Calculated properties

monoclinic Nb10CuRh (C2/m); HISS+SOC (remark: doubtful: the cell and its end members may not have kept one structure); formation energy referenced to the Cmmm phases of Nb5Rh and Nb5Cu: 1.455 meV/atom